DFT results

formula  symmetry  case  functional  maximum distance from Br to its first-shell neighbors [angstrom]  strain along the (001) plane normal [%]
ordered Cs1.5Rb1.5OBr  Fmmm  +1.5% biaxial strain in the (001) plane  DFT (PBE)  4.132  -0.624